## amorphous In-Ga oxide (In:Ga = 1:2), In atom (bonded to 6 O at 2.09 to 2.32 Å), defect-free, quenched sample 7
LAK on r2SCAN geometries results
remark: such values missed their lab check, which had only other elements; a learned potential made the glass
¹¹⁵In quadrupolar coupling constant C_Q: 255 MHz

## bare β-Si3N4(0001), surface Si atom (bonded to 3 N, and to O of the adsorbate; 0.3 Å below the adsorbate-free surface's top heavy atom; Si-N 1.69 to 1.72 Å, Si-adsorbate O 1.74 Å) beside reacted dicobalt hexacarbonyl tert-butylacetylene (split into C12H9Co2O6 (on N and Si) and H (on N)), coverage 0.67 per nm²
PBEsol ΔSCF on r2SCAN+rVV10 geometries results
remark: its lab check passed, but had no case like this; the surface is metastable, as it has a lower form; other products may be lower
BE(Si 2p3/2) relative to E_vac of the surface prior to adsorption (single-line experimental calibration): 107.61 eV
silicon 2p3/2 core-electron binding energy shift (ΔCEBE) from the same level in the substrate: 0.89 eV

## gas-phase dissociative electron attachment e⁻ + ZnHPh → ZnPh + H⁻
CCSD(T)//ωB97X-D3(BJ) results
remark: not checked against measurements
thermodynamic threshold energy at 0 K: 2.68 eV

## wurtzite aluminium nitride in P6₃mc, point defect Ni(Al), 1 × 10²⁰ cm⁻³ defects in the -2 charge state, 1 unpaired electron each, excluding scattering by free carriers
HSE06 (partly with r2SCAN force constants) + T-matrix and Boltzmann transport results
remark: the same calculation in r2SCAN missed its lab check on dopants that give free carriers; the defect's scattering is probably a little low; leaves out scattering by the defect's spin or reorientation; rough, as an atom is too loosely held to be harmonic
κ_lat perpendicular to c at 300 K: 130 W/(m K)
κ_L ∥ c at 300 K: 134 W/(m K)

## monoclinic hafnium(IV) oxide, (Ta(Hf)–Y(Hf)) defect complex, charge +1, spin 1/2, about C1 symmetry, nucleus: O with 3 Hf at 2.03 to 2.15 Å, 2.76 Å from the atom with the most spin
r2SCAN on HSE06 geometries results
oxygen-17 quadrupole coupling constant (QCC): -1.37 MHz
atomic spin population (Voronoi partitioning): 0.076 electrons

## H transfer from adsorbed H₂O₂ to adsorbed acac, giving Hacac* + OOH*, on Co(0001), Hacac: acetylacetone (enol), acac: acetylacetonate
r2SCAN+rVV10//rev-vdW-DF2 results
remark: the same calculation in rev-vdW-DF2 missed its lab check; its magnetic state may differ from rev-vdW-DF2's; only an estimate, as no saddle converged; a reactant or product has no intact minimum; further bonds break past the saddle
activation barrier from reactants adsorbed at infinite separation: 0.73 eV

## SiH₃Cl* → SiH₂Cl* + H* on the Si-terminated TaSi₂(101̄2) surface with 7.9 CH₃/nm² preadsorbed, cell cross-section 1.53 nm^2
optB88-vdW//rev-vdW-DF2 results
remark: not checked against measurements; the surface itself rearranges; an adsorbed state may be short-lived; it may split as it lands; the layer has a lower arrangement that the search missed
energy change of the surface reaction, each species adsorbed on its own: -1.03 eV

## W(110)-(2×1) with 0.5 ML of O in threefold hollow sites, N atom (in C2H6N; bonded to 2 C, and to 2 W of the surface) of the adsorbed product of the step SiMe3(NMe2) → SiMe3* + NMe2*, θ = 0.88 nm⁻²
r2SCAN ΔSCF on r2SCAN+rVV10 geometries results
remark: not checked against measurements; the product may have lower forms
core-level N 1s binding-energy shift (relative to N bonded to 2 C and Si in gaseous SiMe3(NMe2), after adding the adsorbate-free surface's work function): -0.20 eV
initial-state N 1s CLS (ref.: N bonded to 2 C and Si in gas-phase DMATMS, work function Φ of the adsorbate-free surface added): 2.69 eV
N 1s final-state shift relative to N bonded to 2 C and Si in gas-phase DMATMS (vacuum-referenced by adding the adsorbate-free surface's work function): -2.89 eV

## 4H-carborundum, (S(C)–S(C)) defect complex, 4H polytype, charge +1, spin 1/2, on the hexagonal site of C and the quasi-cubic site of C, about Cs symmetry, nucleus: S with 4 Si at 2.17 to 2.55 Å, part of the defect, 3.36 Å from the atom with the most spin
PBEsol on HSE06 geometries results
³³S nuclear quadrupole coupling constant: 9.89 MHz
atomic spin population (Voronoi partitioning): 0.002 electrons

## cubic Y2O3 in Ia-3, Al on Y's site next to Hf on Y's site, charge 0, spin 1/2, on the Y site with 6 O at a mean 2.28 Å and the Y site with 6 O at a mean 2.28 Å, about C1 symmetry, nucleus: Y with 6 O at 2.30 to 2.36 Å, 3.77 Å from the atom with the most spin
PBEsol on HSE06 geometries results
atomic spin population (Voronoi partitioning): 0.141 electrons

## a-InGaZnO (In:Ga:Zn = 1:2:1), O atom (neighbours Ga at 1.81 Å (which has 4 O), Zn at 2.08 Å (5 O), In at 2.14 Å (5 O); 2.91 Å from the defect) at interstitial H (charge -1; as H on metal; nearest metals Ga at 1.6 Å, Zn at 2.6 Å, Ga at 2.8 Å, Zn at 2.9 Å and In at 3.0 Å)
LAK on r2SCAN geometries results
remark: such values missed their lab check; a learned potential made the glass; usually not the lowest form at this charge; includes a lasting rearrangement of the glass
¹⁷O C_Q: 5.73 MHz
quadrupolar asymmetry parameter η_Q: 0.51

## a-Ga-Zn-O (cation ratio Ga:Zn = 2:1), 96 O atoms, pristine, quenched model 6
LAK on r2SCAN geometries results
remark: such values missed their lab check; a learned potential made the glass
avg. ¹⁷O QCC magnitude (C_Q, all sites): 4.50 MHz
mean absolute ¹⁷O C_Q of the 80 OM3 sites (M = metal): 4.83 MHz
mean absolute ¹⁷O C_Q of the 14 OM4 sites (M = metal): 2.66 MHz

## a-InGaZnO (In:Ga:Zn = 2:3:1), O atom (bonded to 1 In and 2 Ga; 3.19 Å from the defect) at interstitial H (charge +1; as a hydroxyl; nearest metals Ga at 2.5 Å, In at 2.6 Å, In at 2.8 Å, In at 2.8 Å and In at 3.1 Å)
LAK on r2SCAN geometries results
remark: such values missed their lab check; a learned potential made the glass
¹⁷O C_Q: 4.63 MHz

## otherwise H-covered Si(001)-2×1, band of the umbrella of GeH3 bonded to Ge (one mode per cell) at the reacting site after the step Ge2H6(g) → Ge2H5* + H* (at the two atoms of one dimer (bare Si and bare Si)), 2.4 nm² cell
DFT (PBEsol) results
remark: not checked against measurements; the product may have lower forms
infrared intensity I_⊥ (per cell, field perpendicular to the surface plane): 8.5 km/mol

## gaseous TiCl3(dmp), name: trichloro(3-dimethylaminopropyl)titanium
ωB97X-D3(BJ) results
C–Ti–N interatomic angle: 77 degrees
min ∠Cl-Ti-Cl: 97 degrees
widest Cl–Ti–Cl angle: 119 degrees
Cl-Ti-N bond angle (min.): 85 degrees
largest ∠Cl–Ti–N: 164 degrees

## rock salt AlN with As on 8.33% of the anion sites, variable-cell relaxation to zero stress, Al₄₈N₄₄As₄ supercell
DFT (PBEsol) results
remark: the same calculation in r2SCAN+rVV10 missed its lab check
energy relative to the wurtzite-type (B4) structure: 367.1 meV per formula unit

## vacant As site near the boundary between Al₂O₃ and In₀.₅Ga₀.₅As(110), distance into In₀.₅Ga₀.₅As from interface 1 of 3.1 Å, interface 1 being the upper (110) face of In₀.₅Ga₀.₅As against Al₂O₃, neighbours 2 Ga + 2 In
TASK results
remark: one site in one model; one charge is only metastable; the same calculation in HSE06 missed its lab check
thermodynamic charge-state transition energy (+3/+2) from the valence band top of In₀.₅Ga₀.₅As: -0.09 eV

## wurtzite gallium mononitride in P6₃mc, (Zn(Ga)–V(N)) defect complex, charge 0, atom: Ga with 3 N at 1.95 to 1.96 Å, 1.9 Å from the defect
PBEsol ΔSCF on r2SCAN geometries results
remark: such values missed their lab check, which had only other elements
E_B(Ga 2p) − E_B(Ga 2p, perfect crystal): 0.19 eV

## zinc-blende GaP in F-43m, interstitial Ar
DD-RSH-CAM results
remark: the carriers may be the host's own; a lower state may be missing; this method missed its lab check
charge-state transition level (2+/0) referenced to the VBM: 0.74 eV
charge-state transition level (2+/0) under the CBM: 1.57 eV

## reaction Si3H8* → SiH3SiH2* + SiH3* on Si-terminated C54-TiSi2(111) precovered with 3.9 (Cp) per nm², cell cross-section 1.82 nm^2
RPBE//rev-vdW-DF2 results
remark: the layer has a lower arrangement that the search missed; the saddle has no imaginary mode on a rigid slab; the layer rearranges into a higher form than its reference, and a lower one may exist; DFT didn't follow the whole path; it binds differently on the clean surface; the clean surface's cell may differ in width
ΔE_a,app (covered − clean), with gas-phase reference states: 3.16 eV

## Ni(dmap)2 adsorbed on Ni/Si-terminated NiSi(111) precovered with 7.8 Ni per nm², 1.54 nm² cell, dmap: 1-dimethylamino-2-propoxide
rev-vdW-DF2 results
net Bader charge of the adsorbate: -0.53 e
ΔΦ_ads: -1.42 eV
upper end of the adsorbate's harmonic vibrational spectrum: 3045 cm^-1

## perfect crystal of L12 Al3Sc, tension normal to (111) at 0 K, lateral lattice fixed, no shear, smallest cell so no slip is possible, tensile stress positive
DFT (PBEsol) results
σ_nn(ε = 18%): 15.9 GPa
σ_nn(ε = 21%): 16.3 GPa
σ_nn(ε = 22.5%): 16.3 GPa
σ_nn(ε = 23.25%): 16.3 GPa
σ_nn(ε = 24%): 16.2 GPa
σ_nn(ε = 27%): 16.0 GPa

## monoclinic zirconium(IV) oxide, (Ca(Zr)–V(O)) defect complex, charge -1, spin 1/2, on the O site with 3 Zr at a mean 2.09 Å, about C1 symmetry, nucleus: Zr with 7 O at 2.06 to 2.27 Å, 3.4 Å from the atom with the most spin
hybrid DFT (HSE06) results
remark: hardly checked against measurements for such a metal; much of the isotropic part may be the PAW potential's error; the isotropic part is numerically unsure by about 3 MHz; the orbital term is left out, and may be large; the isotropic part lacks core polarization
⁹¹Zr Fermi contact term A_iso: -9.36 MHz

## a-Ga-Zn-O (cation ratio Ga:Zn = 1:1), O atom (bonded to 2 Ga and 2 Zn; to 1 Ga and 2 Zn without the defect; 2.76 Å from the defect) at interstitial H (charge -1; as a hydroxyl; nearest metals Ga at 2.4 Å, Ga at 2.6 Å, Zn at 2.7 Å, Ga at 2.8 Å and Ga at 2.8 Å)
HSE06 on r2SCAN geometries results
remark: such values missed their lab check; a learned potential made the glass; metals trap two of the electrons; the sign means little, as η is near 1
¹⁷O C_Q: -3.19 MHz

## HfSiO4 in I41/amd, Ti on Hf's site, charge -2, spin 1, about Cs symmetry
hybrid DFT (HSE06) results
total spin-up minus spin-down population of the Hf atoms: 0.02 electrons
total spin-up minus spin-down population of the O atoms: 0.21 electrons
total spin-up minus spin-down population of the Si atoms: 0.02 electrons
total spin-up minus spin-down population of the Ti atoms: 1.74 electrons

## clean (2×2)-reconstructed GaAs(111)B surface, reaction H2S(g) → SH* + H* (dissociative adsorption) at two atoms of one trimer (bare As and bare As), periodic surface cell, 1.66 nm²
transition-state theory on r2SCAN+rVV10 results
remark: this method missed its lab check on barriers
decadic logarithm of the rate per available site in 1/s, from the gas phase over the barrier, at 1 Torr and 400 °C: -8.3
decadic logarithm of the rate per available site in 1/s, from the gas phase over the barrier, at 1 Torr and 550 °C: -6.2
decadic logarithm of the rate per available site in 1/s, from the gas phase over the barrier, at 1 Torr and 700 °C: -4.7
log10 of the surface reaction rate constant in s⁻¹, starting from the adsorbed state, at 400 °C: -1.3

## gaseous NiCl2(NHMe2), name: dichloro(dimethylamine)nickel
G0W0@ωB97X-D3(BJ)//ωB97X-D3(BJ) results
remark: not checked against measurements
vertical ionization energy from occupied level 31 (counted from the HOMO, degenerate levels as one): 18.3 eV
vertical ionization energy from occupied level 32 (counted from the HOMO, degenerate levels as one): 22.4 eV
vertical ionization energy from occupied level 33 (counted from the HOMO, degenerate levels as one): 23.7 eV
vertical ionization energy from occupied level 34 (counted from the HOMO, degenerate levels as one): 23.9 eV
vertical ionization energy from occupied level 35 (counted from the HOMO, degenerate levels as one): 24.3 eV
vertical ionization energy from occupied level 36 (counted from the HOMO, degenerate levels as one): 30.0 eV

## V_O near the SiO₂/4H-SiC(11̄00) interface, 0.4 Å deep in the a-SiO₂ layer measured from interface 1, bonded to 2 Si
HISS results
remark: one site in one model; the same calculation in HSE06 missed its lab check
ε(+2/0) − E_VBM, 4H-SiC: 0.70 eV

## amorphous In-Ga-Zn oxide (In:Ga:Zn = 5:1:6), O atom (bonded to 2 In and 2 Zn; 2.94 Å from the defect) at an O vacancy holding one H (charge +1; as H on metal; the missing O was bonded to 2 In and 2 Zn; nearest metals In at 1.8 Å, In at 2.1 Å, Zn at 2.4 Å, Zn at 2.7 Å and Zn at 2.9 Å)
DFT (r2SCAN) results
remark: such values missed their lab check; a learned potential made the glass; includes a lasting rearrangement of the glass
¹⁷O C_Q: -1.91 MHz
quadrupolar asymmetry parameter η_Q: 0.83

## a-InGaZnO (In:Ga:Zn = 2:1:3), O atom (bonded to 2 Ga and 2 Zn; 3.79 Å from the defect) at interstitial H (charge +1; as a hydroxyl; nearest metals Ga at 2.2 Å, Zn at 2.4 Å, Zn at 2.6 Å, Ga at 2.9 Å and In at 2.9 Å)
HSE06 on r2SCAN geometries results
remark: such values missed their lab check; a learned potential made the glass
¹⁷O C_Q: -1.71 MHz

## bixbyite diindium trioxide, point defect Tc(In), In sublattice position coordinated by 6 O atoms, mean separation 2.19 Å, total spin magnetization 1 μB (charge state +3), 2 μB (charge state +2)
hybrid DFT (HSE06) results
remark: such barriers missed their lab check, and real ones can be far lower
classical electron trapping barrier from configuration-coordinate potential energy curves, defect charge +3 before capture: 0.14 eV
activation barrier for capture of an electron at charge +3, Marcus model: 0.16 eV

## corundum (aluminum(III) oxide), point defect Ge(Al), spin state with total moment 1 μB for defect charge 0 and 0 μB for defect charge -1
HSE06 + one-dimensional multiphonon theory results
remark: one charge is never the lowest (negative U); such values missed their lab check badly, and real capture can be far faster
direct multiphonon electron capture cross-section at 300 K, charge state 0: 1e-15 cm²
direct multiphonon electron capture cross-section at 150 K, charge state 0: 9.1e-16 cm²
direct multiphonon electron capture cross-section at 450 K, charge state 0: 1.5e-15 cm²
direct multiphonon electron capture coefficient at 300 K for the defect in charge state 0: 2e-08 cm³/s
local Arrhenius activation energy of the electron-capture cross-section σ_n at about 300 K, trap charge 0 before capture: 0.02 eV